Relaxed structures from a DFT study of interstitial In near the interface of amorphous HfO2 on amorphous InGaZn4O7

They can include metastable forms and reference structures, such as a clean host or a free molecule. Learned potentials proposed many of the starting structures, and made any amorphous part.

A periodic cell (Ga11Hf40In12O157Zn44, charge +1), relaxed in r2SCAN:
264
Lattice="11 0 0 0 11 0 0 0 26.5684" pbc="T T T"
O 4.424 8.629 0.123
O 2.995 6.463 0.635
O 10.988 7.128 0.582
In 1.454 2.551 0.863
O 6.786 8.972 0.925
O 9.712 9.496 0.911
Zn 0.112 10.822 1.041
Zn 7.342 7.108 1.129
O 1.897 10.005 1.208
O 6.176 5.551 1.314
Zn 2.869 8.375 1.404
Zn 5.899 1.809 1.465
O 1.3 4.509 1.482
O 5.192 10.987 1.534
In 7.985 10.505 1.638
O 10.83 1.581 2.034
Zn 4.418 5.985 1.972
Zn 3.317 0.068 2.078
Zn 10.149 7.908 2.197
O 7.77 1.439 2.353
O 2.601 1.846 2.474
Zn 5.529 9.121 2.499
O 5.357 3.266 2.583
O 8.876 4.125 2.678
Zn 6.903 4.365 2.701
Ga 9.273 2.364 2.797
O 8.403 7.258 2.798
O 4.206 7.799 2.842
Zn 1.438 5.175 3.239
O 3.423 5.414 3.606
O 7.01 9.941 3.595
Zn 0.961 1.831 3.717
In 3.697 3.21 3.743
O 0.075 6.491 3.659
O 10.252 9.169 3.897
O 3.929 10.569 3.952
In 9.008 5.707 4.128
Zn 5.725 0.234 4.342
O 1.684 3.514 4.445
O 9.93 1.868 4.53
O 2.157 8.345 4.528
Zn 8.191 8.706 4.497
O 7.058 4.865 4.625
Ga 3.59 7.049 4.566
Zn 10.123 10.93 4.706
Ga 0.377 7.94 4.763
O 4.983 2.045 5.021
O 1.227 0.285 5.08
Ga 2.699 10.024 5.137
Zn 6.333 3.341 5.463
O 8.239 7.185 5.677
O 5.016 7.354 5.679
Zn 0.995 4.668 5.922
O 10.005 4.943 5.863
Zn 9.51 3.056 6.115
Zn 6.493 6.12 6.091
O 8.852 10.336 6.054
O 2.32 6.076 6.249
O 5.951 10.833 6.348
Ga 1.121 1.344 6.63
O 0.053 7.92 6.562
O 7.717 2.385 6.707
Zn 5.332 8.969 6.678
Zn 4.622 1.295 6.756
O 3.253 9.477 6.846
Ga 7.652 0.468 6.868
O 0.406 2.986 6.94
O 5.307 4.457 6.877
In 9.433 6.55 7.317
O 2.795 1.113 7.371
Zn 3.657 5.259 7.42
Zn 10.168 9.546 7.352
Zn 1.925 7.613 7.546
O 0.015 0.302 7.689
O 7.599 5.465 7.932
O 6.321 8.305 8.266
In 6.525 3.591 8.421
Ga 2.596 10.43 8.416
O 5.15 1.966 8.534
O 7.674 0.214 8.672
Zn 0.607 3.886 8.732
O 10.684 5.589 8.723
O 9.394 8.373 8.743
O 2.574 4.122 8.838
O 3.474 6.864 8.795
O 1.401 9.057 8.814
Zn 3.237 2.322 9.186
Zn 4.594 8.347 9.343
Ga 0.153 0.943 9.425
Zn 5.745 0.408 9.48
In 6.662 6.406 9.521
O 4.133 10.227 9.543
In 7.706 9.271 9.743
O 1.954 0.723 9.775
O 10.641 2.616 9.843
O 5.332 4.81 10.05
In 10.921 8.976 10.335
Zn 8.202 1.27 10.389
O 7.338 3.047 10.368
In 3.297 5.471 10.391
Ga 10.234 5.934 10.445
O 10.025 10.925 10.415
O 6.014 7.958 10.745
O 8.37 6.174 10.807
O 6.866 10.85 10.981
O 3.778 2.126 11.11
O 0.445 7.132 11.129
Zn 5.487 3.153 11.418
Zn 8.277 4.332 11.541
O 8.923 8.874 11.499
In 3.245 10.992 11.455
O 10.279 4.572 11.711
Zn 10.494 2.632 11.81
O 1.532 9.775 11.906
O 2.127 4.692 11.958
O 3.676 6.865 12.04
Zn 2.313 2.776 12.241
Zn 2.035 7.933 12.169
Zn 9.353 10.608 12.296
O 8.868 1.545 12.374
Ga 5.155 7.899 12.407
Zn 8.301 7.376 12.515
O 4.641 9.671 12.486
Zn 6.31 10.728 12.823
O 5.982 1.715 12.933
O 0.763 1.841 13.009
Zn 0.485 5.48 13.015
O 4.971 4.1 13.157
O 6.517 7.121 13.377
O 3.427 0.717 13.541
O 8.009 4.2 13.468
Zn 3.305 5.153 13.544
Ga 7.709 2.321 13.612
Zn 1.113 10.873 13.697
O 1.434 7.066 13.789
O 9.515 6.78 13.914
O 10.211 10.013 13.923
Zn 6.325 5.177 13.952
O 2.716 3.203 14.217
Hf 4.455 2.254 14.347
Zn 10.841 8.152 14.326
O 7.121 9.727 14.308
Zn 3.947 10.039 14.392
O 10.928 4.439 14.62
O 4.487 8.18 14.792
O 2.101 9.527 14.862
Hf 0.845 2.631 15.069
Hf 9.251 5.314 15.299
O 3.132 5.671 15.439
Hf 8.797 10.234 15.443
Hf 2.556 7.599 15.511
Hf 6.465 7.944 15.481
O 1.27 0.759 15.553
O 7.194 5.978 15.562
O 9.958 2.06 15.703
In 6.793 2.369 15.946
O 5.066 1.019 16.007
O 5.095 3.792 15.97
O 8.457 8.39 16.148
O 0.654 7.817 16.201
O 7.828 0.522 16.634
O 8.208 3.999 16.557
O 10.353 9.976 16.66
O 1.886 3.22 16.778
Hf 1.399 10.258 16.881
O 5.872 9.213 17.007
Hf 3.391 4.553 17.103
O 9.761 6.05 17.117
O 5.439 6.714 17.063
O 2.918 8.796 17.217
Hf 9.165 2.263 17.476
Hf 6.592 5.06 17.471
Hf 10.165 8.01 17.522
Hf 5.962 0.115 17.765
O 2.096 0.648 18.118
O 7.174 2.517 18.162
O 10.543 3.61 18.153
O 2.985 6.219 18.25
Hf 4.476 8.038 18.247
O 10.346 0.997 18.473
O 4.96 4.316 18.49
Hf 1.11 2.257 18.607
O 0.401 9.341 18.722
O 7.715 5.921 18.852
O 8.808 8.628 18.961
O 4.73 9.963 18.993
O 7.48 0.087 19.127
O 2.423 3.81 19.201
Hf 9.663 5.186 19.208
O 0.265 6.75 19.249
O 5.13 1.51 19.282
Hf 9.408 10.543 19.656
O 5.68 7.481 19.848
Hf 1.903 5.7 20.04
Hf 4.277 3.274 20.122
O 8.732 3.516 20.11
Hf 7.226 1.937 20.282
Hf 7.71 7.69 20.352
O 2.83 7.595 20.526
Hf 1.159 8.848 20.462
Hf 4.398 0.018 20.63
O 0.701 2.041 20.593
O 2.448 10.366 20.671
O 10.963 4.68 20.78
O 8.995 1.102 20.856
O 9.017 6.366 20.982
O 6.008 3.456 21.078
O 10.937 10.385 21.119
O 3.391 1.731 21.232
O 3.622 5.026 21.183
O 8.443 9.497 21.344
O 6.204 0.56 21.499
Hf 10.003 2.751 21.573
Hf 4.744 7.396 21.69
Hf 1.623 0.785 21.936
O 4.768 9.462 21.915
O 0.011 7.994 22.076
O 6.753 8.001 22.198
O 1.472 5.971 22.295
Hf 10.287 5.898 22.498
O 7.973 2.625 22.618
O 5.792 5.889 22.628
Hf 6.645 10.056 22.768
Hf 9.96 9.888 22.922
O 10.851 1.192 22.973
O 1.788 3.237 22.973
Hf 6.597 4.084 22.981
Hf 2.99 4.68 23.136
O 1.624 9.735 23.093
O 10.352 3.951 23.21
O 3.615 7.34 23.368
O 8.322 5.5 23.472
Hf 1.579 7.715 23.51
O 4.667 3.484 23.615
O 8.339 10.928 23.572
O 8.883 8.294 23.828
O 2.37 0.994 23.872
Hf 7.163 7.088 24.128
O 5.781 0.598 24.251
Hf 0.569 2.487 24.517
O 10.994 6.73 24.503
O 6.109 8.904 24.529
Hf 7.79 1.511 24.705
O 2.487 5.701 24.828
O 10.796 9.715 24.837
Hf 4.086 1.915 24.878
Zn 9.175 4.158 24.905
O 7.21 3.574 24.963
O 9.571 2.125 25.138
Hf 1.876 10.428 25.143
O 5.641 6.11 25.244
O 2.165 8.388 25.333
Hf 3.96 7.165 25.473
O 2.443 2.949 25.618
O 0.022 4.127 25.75
Hf 9.875 8.113 25.694
O 3.725 0.06 25.793
O 8.216 7.005 25.944
O 0.821 0.939 26.079
Hf 5.605 10.2 26.081
O 7.348 0.387 26.34
Zn 5.945 4.404 26.271
O 5.166 2.605 26.387
Hf 1.131 5.671 26.404

A periodic cell (Ga11Hf40In12O157Zn44, net moment 1 μB), relaxed in r2SCAN:
264
Lattice="11 0 0 0 11 0 0 0 26.5684" pbc="T T T"
O 4.329 8.617 0.211
O 10.951 7.119 0.503
O 2.947 6.484 0.673
O 9.717 9.489 0.805
In 1.445 2.494 0.863
O 6.711 8.959 0.962
Zn 0.16 10.767 1.047
Zn 7.334 7.118 1.068
O 6.185 5.541 1.256
Zn 5.911 1.8 1.457
O 1.288 4.467 1.468
Zn 2.839 8.327 1.541
O 1.837 9.925 1.523
O 5.16 10.998 1.543
In 7.987 10.473 1.567
O 10.857 1.542 2.005
Zn 4.439 5.977 1.958
Zn 10.194 7.926 2.14
Zn 3.306 0.038 2.155
O 7.804 1.419 2.253
O 2.626 1.837 2.475
O 5.402 3.254 2.583
O 8.913 4.089 2.613
Zn 6.941 4.369 2.639
Zn 5.522 9.128 2.585
O 8.451 7.232 2.7
Ga 9.299 2.322 2.757
O 4.256 7.744 2.894
Zn 1.49 5.149 3.218
O 3.468 5.371 3.589
O 0.142 6.501 3.599
O 7.078 9.955 3.582
Zn 0.985 1.799 3.72
In 3.74 3.184 3.755
O 10.29 9.155 3.857
In 9.084 5.682 4.04
O 4.04 10.504 3.97
Zn 5.812 0.224 4.385
O 1.713 3.495 4.421
Zn 8.255 8.672 4.393
O 9.96 1.816 4.483
O 7.124 4.844 4.576
Ga 3.637 6.98 4.611
O 2.229 8.325 4.579
Ga 0.433 7.942 4.726
Zn 10.174 10.885 4.748
O 5.053 1.996 5.001
O 1.295 0.25 5.072
Ga 2.789 10.009 5.159
Zn 6.42 3.292 5.36
O 8.348 7.165 5.548
O 5.092 7.347 5.684
O 10.062 4.9 5.792
Zn 1.052 4.643 5.898
Zn 6.56 6.13 5.998
Zn 9.575 3.012 6.064
O 2.423 6.046 6.206
O 8.969 10.28 6.152
O 6.043 10.825 6.4
O 0.178 7.88 6.539
Ga 1.21 1.293 6.641
O 7.789 2.308 6.646
O 5.218 4.364 6.74
Zn 5.424 8.952 6.699
Zn 4.729 1.343 6.789
Ga 7.74 0.415 6.882
O 0.464 2.938 6.897
O 3.422 9.471 6.851
In 9.469 6.507 7.223
O 2.9 1.083 7.323
Zn 2.104 7.655 7.42
Zn 10.341 9.455 7.435
Zn 3.644 5.186 7.477
O 0.138 0.224 7.699
O 7.491 5.616 7.768
In 6.444 3.669 8.26
O 6.376 8.364 8.353
Ga 2.907 10.504 8.461
O 5.184 1.976 8.598
O 10.69 5.502 8.647
Zn 0.615 3.807 8.7
O 9.509 8.162 8.681
O 7.797 0.198 8.783
O 3.533 6.84 8.829
O 1.739 9.065 8.77
O 2.577 4.099 8.907
Zn 3.347 2.355 9.372
Zn 4.606 8.374 9.407
Ga 0.413 0.719 9.462
In 6.622 6.417 9.477
Zn 5.986 0.545 9.614
Zn 8.778 1.751 9.554
In 7.965 9.177 9.582
O 10.713 2.381 9.721
O 7.824 3.36 9.67
O 4.391 10.285 9.661
O 2.195 0.735 9.812
O 5.285 4.831 10.118
Ga 10.189 6.063 10.29
O 10.433 10.418 10.305
In 3.192 5.524 10.457
In 0.818 8.926 10.572
O 8.365 6.401 10.762
O 5.89 7.837 10.821
Zn 8.291 4.414 11.196
O 0.376 7.078 11.244
O 3.842 2.268 11.343
O 8.886 1.458 11.491
O 10.208 4.602 11.517
O 6.232 0.509 11.557
Zn 10.467 2.699 11.728
Zn 5.278 3.596 11.688
O 8.162 9.221 11.679
In 3.924 0.101 11.756
O 2.049 4.702 12.027
O 2.104 9.864 11.975
Zn 9.51 10.682 11.992
O 3.696 6.766 12.275
Zn 2.276 2.781 12.416
O 7.151 3.681 12.502
Zn 8.376 7.441 12.535
Ga 5.271 7.657 12.508
Ga 7.374 1.778 12.554
Zn 2.598 8.278 12.845
Zn 6.718 10.044 12.837
Zn 0.355 5.769 12.889
O 0.625 1.903 13.023
O 4.827 9.406 13.017
O 4.752 4.135 13.524
O 10.456 10.013 13.51
Zn 3.127 5.231 13.624
O 3.302 0.666 13.742
O 6.535 6.973 13.674
Zn 1.28 10.975 13.68
O 5.974 1.719 13.84
O 9.562 6.745 13.851
O 8.588 1.385 14.023
Zn 6.439 4.958 13.979
O 1.414 7.378 13.959
O 10.873 4.575 14.384
Zn 10.687 8.249 14.42
O 2.462 3.093 14.458
O 7.656 9.52 14.491
Hf 4.299 2.312 14.757
Hf 0.522 2.819 15.049
Zn 3.919 10.197 14.996
Hf 9.234 10.763 15.089
O 1.879 9.758 15.263
In 7.275 2.431 15.408
O 2.892 5.747 15.421
O 0.107 0.857 15.56
O 7.534 5.045 15.601
Hf 6.843 7.927 15.634
Hf 9.578 5.502 15.699
O 4.196 8.372 15.703
Hf 2.202 7.592 15.929
O 4.811 0.742 16.099
O 9.712 3.287 16.239
O 4.686 3.714 16.235
O 0.254 6.942 16.241
O 8.575 7.397 16.296
O 10.294 9.392 16.265
O 8.054 0.478 16.563
O 1.413 3.513 16.82
O 5.738 6.694 16.919
O 6.273 9.29 16.993
Hf 1.04 10.498 17.043
Hf 3.128 4.676 17.098
Hf 6.394 4.894 17.522
Hf 6.069 0.23 17.555
O 2.376 8.968 17.636
Hf 8.869 2.191 17.713
Hf 10.1 7.803 17.718
O 9.674 5.693 17.79
O 3.076 6.597 17.769
Hf 4.47 8.221 17.823
O 2.057 0.986 17.86
O 10.408 0.905 18.187
Hf 0.939 2.441 18.557
O 4.734 4.523 18.564
O 4.705 10.142 18.636
O 7.582 3.506 18.655
O 0.006 9.519 18.689
O 8.553 8.759 18.769
O 7.664 0.729 18.933
O 7.303 6.042 19.007
O 10.071 3.24 19.065
O 5.228 1.68 19.208
O 2.238 4.048 19.175
O 0.5 7.101 19.309
Hf 8.959 4.971 19.569
Hf 9.368 10.59 19.617
O 5.424 7.743 19.706
Hf 4.163 3.335 20.099
Hf 7.499 7.806 20.209
Hf 1.633 5.734 20.331
Hf 1.105 8.862 20.299
Hf 4.346 0.023 20.372
O 2.395 10.416 20.378
O 0.897 2.074 20.544
Hf 7.143 2.018 20.605
O 9.068 1.288 20.841
O 10.781 4.898 20.811
O 2.631 7.576 20.811
O 8.856 6.561 20.981
O 5.802 3.519 21.123
O 8.475 9.515 21.141
O 10.913 10.423 21.084
O 3.43 1.676 21.172
O 8.356 3.795 21.203
O 3.532 5.096 21.194
O 6.184 0.344 21.264
Hf 10.236 2.821 21.494
Hf 4.621 7.412 21.578
O 4.525 9.523 21.831
Hf 1.667 0.702 21.873
O 0.005 8.027 21.998
O 6.613 8.152 22.135
O 1.358 5.91 22.402
O 5.803 5.932 22.531
Hf 10.097 6.023 22.598
O 7.286 2.167 22.774
Hf 9.783 9.773 22.769
O 10.925 1.321 22.853
Hf 6.682 4.105 22.938
Hf 6.261 10.122 22.861
O 1.826 3.337 23.002
O 1.758 9.771 22.954
O 10.306 3.968 23.21
Hf 3.072 4.756 23.191
O 3.593 7.213 23.342
Hf 1.59 7.759 23.381
O 8.25 5.484 23.521
O 8.926 8.061 23.604
O 8.151 10.714 23.555
O 4.686 3.542 23.686
O 2.375 1.036 23.804
Hf 7.037 7.116 24.014
O 5.585 0.494 24.26
Hf 0.574 2.515 24.462
O 0.015 6.741 24.47
O 5.872 8.816 24.558
O 10.771 9.653 24.625
Hf 7.728 1.439 24.665
Hf 4.044 1.951 24.883
Zn 9.173 4.075 24.949
O 2.519 5.666 24.918
O 9.544 2.015 24.985
O 7.269 3.56 24.969
Hf 1.843 10.452 24.994
O 5.592 6.091 25.187
O 2.184 8.434 25.218
Hf 3.925 7.19 25.484
O 2.409 2.928 25.636
Hf 9.869 8.097 25.605
O 3.6 0.076 25.84
O 10.978 4.087 25.76
O 8.133 7.152 25.841
O 0.796 0.879 26.026
Zn 5.95 4.399 26.207
Hf 5.469 10.177 26.161
O 7.247 0.311 26.291
O 5.194 2.58 26.359
Hf 1.117 5.636 26.412

A periodic cell (Ga11Hf40In12O157Zn44, net moment 1 μB), relaxed in r2SCAN:
264
Lattice="11 0 0 0 11 0 0 0 26.5684" pbc="T T T"
O 4.415 8.618 0.108
O 2.99 6.448 0.628
O 10.978 7.118 0.571
In 1.451 2.542 0.868
O 6.77 8.966 0.935
O 9.708 9.486 0.9
Zn 0.105 10.816 1.049
Zn 7.336 7.104 1.133
O 1.899 9.997 1.168
O 6.171 5.545 1.298
Zn 2.874 8.368 1.415
Zn 5.887 1.802 1.479
O 1.284 4.502 1.473
O 5.184 10.981 1.522
In 7.985 10.487 1.654
O 10.823 1.575 2.026
Zn 4.417 5.972 1.977
Zn 3.31 0.058 2.081
Zn 10.145 7.896 2.198
O 7.763 1.434 2.337
O 2.597 1.834 2.474
Zn 5.521 9.114 2.529
O 5.335 3.275 2.56
O 8.868 4.122 2.662
Zn 6.892 4.359 2.698
Ga 9.264 2.361 2.794
O 8.396 7.253 2.791
O 4.197 7.786 2.836
Zn 1.427 5.169 3.234
O 3.414 5.403 3.594
O 0.069 6.496 3.642
O 7.007 9.94 3.599
Zn 0.951 1.827 3.72
In 3.693 3.205 3.753
O 10.247 9.169 3.885
O 3.936 10.554 3.944
In 9.003 5.702 4.123
Zn 5.727 0.24 4.353
O 1.671 3.514 4.432
O 9.924 1.867 4.522
O 2.152 8.345 4.505
Zn 8.193 8.714 4.518
O 7.052 4.864 4.613
Ga 3.567 7.023 4.587
Zn 10.125 10.928 4.708
Ga 0.374 7.942 4.755
O 4.99 2.045 5.017
O 1.228 0.28 5.076
Ga 2.7 10.016 5.134
Zn 6.345 3.34 5.476
O 8.242 7.179 5.674
O 5.023 7.355 5.657
Zn 1.005 4.67 5.915
O 10.015 4.944 5.856
Zn 9.519 3.056 6.117
Zn 6.495 6.118 6.09
O 8.854 10.318 6.05
O 2.347 6.084 6.215
O 5.951 10.831 6.351
Ga 1.128 1.341 6.629
O 0.066 7.918 6.558
O 7.727 2.379 6.706
Zn 5.336 8.962 6.667
Zn 4.631 1.304 6.762
O 3.242 9.455 6.844
Ga 7.659 0.462 6.863
O 0.417 2.988 6.937
O 5.319 4.46 6.88
In 9.443 6.546 7.316
O 2.802 1.099 7.366
Zn 3.661 5.254 7.419
Zn 10.18 9.542 7.353
Zn 1.941 7.628 7.534
O 0.012 0.307 7.688
O 7.622 5.456 7.931
O 6.329 8.298 8.254
In 6.548 3.582 8.422
Ga 2.602 10.428 8.416
O 5.153 1.968 8.544
O 7.681 0.21 8.67
Zn 0.611 3.886 8.728
O 10.702 5.596 8.73
O 9.407 8.373 8.749
O 2.579 4.121 8.834
O 3.468 6.863 8.785
O 1.402 9.062 8.823
Zn 3.244 2.324 9.19
Zn 4.601 8.343 9.319
Ga 0.157 0.945 9.423
Zn 5.754 0.4 9.473
In 6.669 6.396 9.513
O 4.137 10.223 9.546
In 7.709 9.266 9.737
O 1.959 0.729 9.776
O 10.641 2.619 9.846
O 5.336 4.807 10.064
In 10.919 8.976 10.337
Zn 8.214 1.27 10.385
O 7.348 3.045 10.393
In 3.301 5.472 10.386
Ga 10.237 5.934 10.448
O 10.03 10.934 10.427
O 6.018 7.961 10.733
O 8.373 6.176 10.821
O 6.879 10.852 10.983
O 3.779 2.13 11.124
O 0.439 7.134 11.157
Zn 5.491 3.157 11.413
O 8.925 8.876 11.507
In 3.25 10.997 11.453
Zn 8.285 4.333 11.552
O 10.284 4.574 11.721
Zn 10.498 2.631 11.808
O 1.538 9.787 11.926
O 2.135 4.698 11.967
O 3.678 6.863 12.055
Zn 2.316 2.783 12.248
Zn 2.042 7.94 12.169
Zn 9.348 10.608 12.299
O 8.877 1.545 12.399
Ga 5.16 7.901 12.382
Zn 8.306 7.373 12.519
O 4.643 9.671 12.492
Zn 6.312 10.729 12.815
O 5.99 1.714 12.941
O 0.764 1.854 13.022
Zn 0.509 5.491 13.004
O 4.985 4.099 13.168
O 6.511 7.132 13.38
O 8.032 4.215 13.497
Zn 3.322 5.159 13.544
O 3.437 0.721 13.557
Ga 7.71 2.329 13.616
Zn 1.11 10.878 13.699
O 1.436 7.089 13.801
O 9.498 6.785 13.947
O 10.207 10.012 13.934
Zn 6.329 5.188 13.955
O 2.728 3.208 14.228
Zn 10.836 8.15 14.325
O 7.112 9.728 14.311
Hf 4.466 2.256 14.351
Zn 3.946 10.037 14.388
O 10.957 4.47 14.618
O 4.476 8.188 14.819
O 2.106 9.546 14.887
Hf 0.845 2.648 15.072
Hf 9.249 5.287 15.29
O 3.128 5.677 15.441
Hf 8.788 10.224 15.446
Hf 2.554 7.603 15.524
Hf 6.462 7.959 15.471
O 1.218 0.764 15.557
O 7.194 5.99 15.563
O 9.951 2.155 15.738
In 6.811 2.406 15.945
O 5.076 1.065 16.023
O 5.117 3.841 15.989
O 0.652 7.847 16.211
O 8.444 8.392 16.164
O 7.848 0.529 16.624
O 8.19 4.032 16.64
O 10.332 9.984 16.68
O 1.904 3.212 16.779
Hf 1.38 10.258 16.877
O 5.877 9.254 16.999
Hf 3.39 4.557 17.102
O 9.766 6.053 17.106
O 5.437 6.755 17.055
O 2.906 8.8 17.24
Hf 9.159 2.288 17.52
Hf 6.566 5.108 17.468
Hf 10.152 8.01 17.52
Hf 5.99 0.175 17.774
O 2.096 0.642 18.111
O 7.135 2.419 18.148
O 10.58 3.629 18.146
O 2.959 6.209 18.245
Hf 4.507 8.11 18.228
O 10.347 1.005 18.48
O 4.96 4.333 18.502
Hf 1.117 2.255 18.601
O 0.388 9.343 18.731
O 7.711 5.947 18.855
O 8.809 8.621 18.971
O 4.748 10.002 18.991
O 7.487 0.063 19.149
O 2.426 3.801 19.208
Hf 9.661 5.188 19.187
O 5.124 1.52 19.305
O 0.257 6.749 19.25
Hf 9.416 10.536 19.655
O 5.671 7.497 19.841
O 8.744 3.467 20.013
Hf 1.902 5.701 20.022
Hf 4.277 3.279 20.127
Hf 7.227 1.926 20.299
Hf 7.705 7.681 20.351
O 2.817 7.59 20.539
Hf 1.157 8.847 20.464
Hf 4.397 0.023 20.644
O 0.709 2.037 20.589
O 2.45 10.366 20.668
O 10.942 4.67 20.771
O 9.001 1.088 20.863
O 9.004 6.345 20.983
O 6.014 3.466 21.069
O 10.941 10.384 21.124
O 3.392 1.733 21.248
O 3.619 5.034 21.18
O 8.447 9.489 21.35
O 6.203 0.559 21.514
Hf 10.003 2.748 21.556
Hf 4.736 7.389 21.683
Hf 1.62 0.782 21.939
O 4.766 9.457 21.916
O 0.004 7.991 22.07
O 6.747 7.994 22.195
O 1.461 5.96 22.29
Hf 10.284 5.89 22.493
O 7.981 2.653 22.556
O 5.791 5.883 22.612
Hf 6.649 10.045 22.772
Hf 9.955 9.887 22.919
O 10.847 1.197 22.964
O 1.786 3.23 22.974
Hf 6.594 4.085 22.975
Hf 2.983 4.676 23.13
O 1.628 9.726 23.09
O 10.348 3.944 23.198
O 3.611 7.325 23.365
O 8.318 5.497 23.476
Hf 1.573 7.708 23.503
O 4.662 3.479 23.606
O 8.336 10.937 23.566
O 8.871 8.3 23.828
O 2.357 0.986 23.877
Hf 7.157 7.085 24.128
O 5.784 0.593 24.25
Hf 0.566 2.475 24.517
O 10.983 6.727 24.492
O 6.113 8.902 24.527
Hf 7.776 1.492 24.728
O 2.477 5.688 24.821
O 10.793 9.71 24.83
Hf 4.082 1.909 24.873
O 7.21 3.557 24.946
Zn 9.174 4.147 24.892
O 9.564 2.117 25.126
O 5.634 6.095 25.228
Hf 1.874 10.416 25.155
O 2.155 8.37 25.327
Hf 3.95 7.147 25.473
O 2.445 2.939 25.622
O 0.018 4.12 25.735
Hf 9.869 8.111 25.693
O 3.727 0.052 25.78
O 8.206 7.008 25.941
O 0.812 0.933 26.074
Hf 5.601 10.188 26.091
O 7.361 0.36 26.338
Zn 5.947 4.392 26.268
O 5.181 2.586 26.372
Hf 1.124 5.663 26.402
